Computed values

S3SeW2 (No. 44)
functional: r²SCAN
electronic density of states near the Fermi level (within about 0.4 eV): 0.398 states/eV per atom

As2BeCdSb2Sn2 (No. 42)
functional: AM05
electronic density of states near the Fermi level (within about 0.4 eV): 0.131 states/eV per atom

Al8Ni3Pt (No. 221)
functional: BEEF-vdW
electronic density of states near the Fermi level (within about 0.4 eV): 0.433 states/eV per atom
Voigt–Reuss–Hill shear modulus: 48.04 GPa
VRH-averaged elastic modulus E: 126.3 GPa
energy relative to the composition-weighted average of PtAl2 and NiAl2 in their Fm-3m forms: 3.378 meV per atom
Voigt-Reuss-Hill Poisson ratio ν_VRH: 0.315
longitudinal wave velocity of the polycrystalline aggregate: 5.908 km/s

B2 CoTi (Pm-3m)
functional: r²SCAN
electronic density of states near the Fermi level (within about 0.4 eV): 0.641 states/eV per atom
electron spin polarization in an energy window around E_F: 64.64 %
frequency of the highest optical mode at Γ in the computed cell: 280.4 cm^-1
maximum spin magnetic moment on a single atom: 1.389 μB

Zr8Pt2AgAu (I4/mmm), -2.4% biaxial strain in the (100) plane, other dimensions held
functional: LDA
electronic density of states near the Fermi level (within about 0.4 eV): 0.642 states/eV per atom

MoN2Ti (No. 174)
functional: HSE06
electronic density of states near the Fermi level (within about 0.4 eV): 0.137 states/eV per atom

MgInGa4S8 (F-43m), -3% uniaxial strain along [111]
functional: HSE06
electronic density of states near the Fermi level (within about 0.4 eV): 0.159 states/eV per atom
E(ε) − E(0): 5.047 meV per atom
uniaxial stress (tension positive): -2.601 GPa

CIn2NSc6 (No. 225)
functional: LDA
electronic density of states near the Fermi level (within about 0.4 eV): 0.347 states/eV per atom
Voigt–Reuss–Hill shear modulus: 93.23 GPa
VRH-averaged elastic modulus E: 221.7 GPa
frequency of the highest optical mode at Γ in the computed cell: 544.9 cm^-1
energy relative to the composition-weighted average of Sc3InN and Sc3InC in their Pm-3m forms: -8.672 meV per atom
Voigt-Reuss-Hill Poisson ratio ν_VRH: 0.189

Ir3Nb2Pt3 (No. 69)
functional: r2SCAN+D3(BJ)-ATM
electronic density of states near the Fermi level (within about 0.4 eV): 0.544 states/eV per atom
energy relative to the composition-weighted average of NbIr3 and NbPt3 in their Pm-3m forms: -2.961 meV per atom

HfIn2N2 (Pm)
functional: r2SCAN+D3(BJ)
electronic density of states near the Fermi level (within about 0.4 eV): 0.216 states/eV per atom
frequency of the highest optical mode at Γ in the computed cell: 659.8 cm^-1

AgAuPd2 (No. 10)
functional: r2SCAN+rVV10
electronic density of states near the Fermi level (within about 0.4 eV): 0.598 states/eV per atom

Sc3Hf2AlRh6 (Immm), -3.6% biaxial strain in the (010) plane
functional: LDA
electronic density of states near the Fermi level (within about 0.4 eV): 0.520 states/eV per atom

TaSn2 (I4/mcm)
functional: r²SCAN
electronic density of states near the Fermi level (within about 0.4 eV): 0.511 states/eV per atom
intraband plasma frequency ω_p (isotropic average): 5.277 eV
Drude ħω_p (ab-plane component): 5.028 eV
Drude plasma frequency for light polarized along c: 5.744 eV
directionally averaged resistivity–mean free path product: 11.70 10⁻¹⁶ Ω m²
ρλ perpendicular to the c-axis: 12.37 10⁻¹⁶ Ω m²

BLa2NiZn (No. 123)
functional: r2SCAN+SOC
electronic density of states near the Fermi level (within about 0.4 eV): 0.754 states/eV per atom

Nb3VRu2 (Pm)
functional: PBEsol
electronic density of states near the Fermi level (within about 0.4 eV): 0.911 states/eV per atom
frequency of the highest optical mode at Γ in the computed cell: 278.0 cm^-1
energy relative to the composition-weighted average of V2Ru and Nb2Ru in their I4/mmm forms: 35.47 meV per atom

Ag2Ca2SrZn (No. 12)
functional: r²SCAN
electronic density of states near the Fermi level (within about 0.4 eV): 0.702 states/eV per atom
frequency of the highest optical mode at Γ in the computed cell: 179.0 cm^-1
energy relative to the composition-weighted average of Ca3Ag2Zn and Sr3Ag2Zn in their Cmmm forms: 15.10 meV per atom

Cr4Mg (No. 2)
functional: SCAN
electronic density of states near the Fermi level (within about 0.4 eV): 0.858 states/eV per atom

CGe5 (No. 4), +3% [010] uniaxial strain
functional: AM05
electronic density of states near the Fermi level (within about 0.4 eV): 0.227 states/eV per atom

AlSe (Immm)
functional: HSE06
electronic density of states near the Fermi level (within about 0.4 eV): 0.357 states/eV per atom

HfSe9Sn4Te (No. 156)
functional: LDA
electronic density of states near the Fermi level (within about 0.4 eV): 0.132 states/eV per atom

AgBrCl (No. 10)
functional: LDA
electronic density of states near the Fermi level (within about 0.4 eV): 0.762 states/eV per atom

CrMoRu (No. 74)
functional: N12
electronic density of states near the Fermi level (within about 0.4 eV): 0.837 states/eV per atom
frequency of the highest optical mode at Γ in the computed cell: 407.5 cm^-1
energy relative to the composition-weighted average of Cr2Ru and Mo2Ru in their Fd-3m forms: 25.48 meV per atom

As2CrHf (No. 164)
functional: r2SCAN+SOC
electronic density of states near the Fermi level (within about 0.4 eV): 0.419 states/eV per atom
maximum spin magnetic moment on a single atom: 3.254 μB
maximum absolute site-resolved orbital moment m_orb: 0.018 μB

BaCu3O4 (No. 65)
functional: EV93
electronic density of states near the Fermi level (within about 0.4 eV): 0.186 states/eV per atom
electron spin polarization in an energy window around E_F: 15.65 %
maximum spin magnetic moment on a single atom: 0.428 μB